{"compound": "I", "space_group": "P2/c", "system": "neutral I interstitial, 32-atom cell, from the pure elements", "method": "LDA", "remark": "doubtful: it includes the strain energy of another functional's geometry", "E_f [eV]": 0.97}
{"compound": "ordered Cd₀.₂₅Zn₀.₇₅Se₀.₇₅Te₀.₂₅", "space_group": "R3m", "system": "neutral Zn-on-Te antisite, cell size N_atoms = 32", "method": "PBEsol", "remark": "doubtful: the moment doesn't fit the electron count, so bands are partly filled on this k-mesh", "M_tot per cell [Bohr magnetons]": 1.499, "maximum local spin moment [Bohr magnetons]": 0.164}
{"compound": "(100) ordered Mg₀.₂₅Cd₀.₂₅Zn₀.₅O surface", "space_group": "I4̄m2", "system": "8.8 Å thick", "method": "r2SCAN", "ionization potential [eV]": 4.64}
{"compound": "BaMgAg₂V₂O₈", "space_group": "P3̄", "system": "Zr atom occupying a vanadium lattice site, doped with 25% zirconium", "method": "WC", "M_tot per cell [Bohr magnetons]": 1, "maximum local spin moment [Bohr magnetons]": 0.278}
{"compound": "InAl₈", "space_group": "I4/mmm", "system": "neutral In-on-Al antisite (next to 10 Al and 2 In), 27-atom supercell, Al-rich conditions", "method": "PBEsol", "E_f [eV]": -0.04}
{"compound": "TeS₂ (tellurium disulfide)", "space_group": "C2", "system": "isolated sheet, N = 2 layers", "method": "r2SCAN+D3(BJ)", "ionization potential [eV]": 5.77}
{"compound": "Ru₂PtAl₃", "system": "(101)-oriented slab, approx. thickness: 11 Å, orientation: {310} (parent cubic basis), substitution: Cu for outermost Al", "method": "HSE06", "calculated electronic band gap [eV]": 0.00}
{"compound": "La₅GaAl₂", "space_group": "I4/mcm", "system": "neutral Ga vacancy, 32-atom simulation cell, with respect to the elemental phases", "method": "HSE06", "remark": "doubtful: it includes the strain energy of another functional's geometry", "E_f [eV]": 1.95}
{"compound": "In₂AlPSb₂", "space_group": "I4̄m2", "method": "PET-OMat-S (machine-learned potential)", "volume per atom [Å³/atom]": 30.9}
{"compound": "Ti4Ir3", "space_group": "P-1", "system": "neutral Ir vacancy (site 3 of 3), 28-atom cell, Ti-rich", "method": "r2SCAN+SOC", "remark": "doubtful: it includes the strain energy of another functional's geometry", "E_f [eV]": 0.25}
{"compound": "(100) BeZn₄S₅ surface", "space_group": "I4̄m2", "system": "5.6 Å thick", "method": "PBEsol", "electron affinity [eV]": 3.98}
{"compound": "ordered Zr₀.₅Ti₀.₅I₂", "space_group": "Cm", "system": "isolated sheet, N = 2 layers", "method": "HSE06+D3", "ionization potential [eV]": 4.34}